Computed values

When Cu3Au2Al [Cmmm] is calculated with r2SCAN, the per-atom electron population of the occupied Cu(3d) states is 9.8, the EF-referenced center of mass of the occupied Cu 3d partial DOS is -3.09 eV, the per-atom electron population of the occupied Au(5d) states is 9.7, the EF-referenced center of mass of the occupied Au 5d partial DOS is -5.00 eV, the per-atom electron population of the occupied Al(3p) states is 2.7 and the EF-referenced center of mass of the occupied Al 3p partial DOS is -4.23 eV.

When La2Cu3SnGe4 [P-4m2, no. 115] is calculated with r2SCAN, the per-atom electron population of the occupied La(5d) states is 2.2, the EF-referenced center of mass of the occupied La 5d partial DOS is -3.17 eV, the per-atom electron population of the occupied La(4f) states is 0.2, the EF-referenced center of mass of the occupied La 4f partial DOS is -1.81 eV, the per-atom electron population of the occupied Cu(3d) states is 9.7 and the EF-referenced center of mass of the occupied Cu 3d partial DOS is -3.65 eV.

When Ni3GaSn5 [C2/m, no. 12] is calculated with r2SCAN, the per-atom electron population of the occupied Ni(3d) states is 8.9, the EF-referenced center of mass of the occupied Ni 3d partial DOS is -2.56 eV, the per-atom electron population of the occupied Ga(4s) states is 1.5, the EF-referenced center of mass of the occupied Ga 4s partial DOS is -5.85 eV, the per-atom electron population of the occupied Ga(4p) states is 2.0 and the EF-referenced center of mass of the occupied Ga 4p partial DOS is -3.33 eV.

When CaCoTeO5 [C2/c] is calculated with r2SCAN+U, the per-atom electron population of the occupied Co(3d) states is 7.2, the barycentre of the filled part of the Co 3d band referenced to the valence band edge Ev is -2.55 eV, the per-atom electron population of the occupied Te(5s) states is 0.7, the barycentre of the filled part of the Te 5s band referenced to the valence band edge Ev is -10.45 eV, the per-atom electron population of the occupied Te(5p) states is 1.2 and the barycentre of the filled part of the Te 5p band referenced to the valence band edge Ev is -6.39 eV.

When LaScSe2 [R3m, no. 160] is calculated with r2SCAN, the per-atom electron population of the occupied La(5d) states is 2.2, the per-atom electron population of the occupied La(4f) states is 0.2, the EF-referenced center of mass of the occupied La 4f partial DOS is -2.68 eV, the per-atom electron population of the occupied Sc(3d) states is 1.8, the EF-referenced center of mass of the occupied Sc 3d partial DOS is -3.31 eV and the per-atom electron population of the occupied Se(4p) states is 4.6.

When Ba5Sr2Au4 [C2/m, no. 12] is calculated with r2SCAN, the per-atom electron population of the occupied Ba(5p) states is 6.0, the EF-referenced center of mass of the occupied Ba 5p partial DOS is -14.51 eV, the per-atom electron population of the occupied Au(5d) states is 9.9 and the EF-referenced center of mass of the occupied Au 5d partial DOS is -4.71 eV.

When BaPdAs [I41md] is calculated with r2SCAN+rVV10, the per-atom electron population of the occupied As(4p) states is 4.2 and the EF-referenced center of mass of the occupied As 4p partial DOS is -2.38 eV.

We ran r2SCAN on Sr3Ga4Al2 [P-6m2, no. 187] and found that its per-atom electron population of the occupied Ga(4s) states is 1.1, its EF-referenced center of mass of the occupied Ga 4s partial DOS is -6.40 eV, its per-atom electron population of the occupied Ga(4p) states is 2.6, its EF-referenced center of mass of the occupied Ga 4p partial DOS is -2.01 eV, its per-atom electron population of the occupied Al(3p) states is 2.5 and its EF-referenced center of mass of the occupied Al 3p partial DOS is -1.92 eV.

We ran r2SCAN on Mn6ZnP4 [P-6m2, no. 187] and found that its per-atom electron population of the occupied Mn(3d) states is 5.8, its EF-referenced center of mass of the occupied Mn 3d partial DOS is -2.76 eV, its per-atom electron population of the occupied Zn(3d) states is 10, its EF-referenced center of mass of the occupied Zn 3d partial DOS is -7.64 eV, its per-atom electron population of the occupied P(3p) states is 4.0 and its EF-referenced center of mass of the occupied P 3p partial DOS is -4.67 eV.

When RbTlS [Pnma, no. 62] is calculated with r2SCAN+rVV10, the per-atom electron population of the occupied Rb(4p) states is 6.0, the barycentre of the filled part of the Rb 4p band referenced to the valence band edge Ev is -11.23 eV, the per-atom electron population of the occupied Tl(6s) states is 1.7, the barycentre of the filled part of the Tl 6s band referenced to the valence band edge Ev is -4.74 eV, the per-atom electron population of the occupied Tl(6p) states is 1.3 and the per-atom electron population of the occupied S(3p) states is 4.9.

We ran r2SCAN on Zr8Pd3Ag [P4/mmm, no. 123] and found that its per-atom electron population of the occupied Zr(4d) states is 3.0, its EF-referenced center of mass of the occupied Zr 4d partial DOS is -1.66 eV, its per-atom electron population of the occupied Pd(4d) states is 9.2, its EF-referenced center of mass of the occupied Pd 4d partial DOS is -3.83 eV, its per-atom electron population of the occupied Ag(4d) states is 9.7 and its EF-referenced center of mass of the occupied Ag 4d partial DOS is -5.35 eV.

We ran r2SCAN on K4U5O15(TeO3)2 [P-1] and found that its per-atom electron population of the occupied Te(5s) states is 1.3, its barycentre of the filled part of the Te 5s band referenced to the valence band edge Ev is -8.48 eV, its per-atom electron population of the occupied Te(5p) states is 1.9, its barycentre of the filled part of the Te 5p band referenced to the valence band edge Ev is -4.47 eV, its per-atom electron population of the occupied O(2p) states is 4.6 and its barycentre of the filled part of the O 2p band referenced to the valence band edge Ev is -2.50 eV.

When Ba2AgIn3Al4 [P-4m2] is calculated with r2SCAN, the per-atom electron population of the occupied In(5p) states is 2.5, the EF-referenced center of mass of the occupied In 5p partial DOS is -2.73 eV, the per-atom electron population of the occupied Al(3p) states is 2.3 and the EF-referenced center of mass of the occupied Al 3p partial DOS is -2.70 eV.

We ran r2SCAN+rVV10 on NaTlCd2Cl6 [C2/c, no. 15] and found that its per-atom electron population of the occupied Tl(6s) states is 1.9, its barycentre of the filled part of the Tl 6s band referenced to the valence band edge Ev is -2.70 eV, its per-atom electron population of the occupied Tl(6p) states is 0.8, its per-atom electron population of the occupied Cd(4d) states is 10, its barycentre of the filled part of the Cd 4d band referenced to the valence band edge Ev is -6.83 eV and its per-atom electron population of the occupied Cl(3p) states is 5.7.

We ran r2SCAN+rVV10 on Cu2ZrTe3 [P2_1/m, no. 11] and found that its per-atom electron population of the occupied Te(5p) states is 4.5 and its EF-referenced center of mass of the occupied Te 5p partial DOS is -3.32 eV.

When ZnNi4O5 [Immm] is calculated with r2SCAN+U, the per-atom electron population of the occupied Zn(3d) states is 9.9, the barycentre of the filled part of the Zn 3d band referenced to the valence band edge Ev is -4.91 eV, the per-atom electron population of the occupied Ni(3d) states is 8.2, the barycentre of the filled part of the Ni 3d band referenced to the valence band edge Ev is -2.88 eV, the per-atom electron population of the occupied O(2p) states is 5.3 and the barycentre of the filled part of the O 2p band referenced to the valence band edge Ev is -3.39 eV.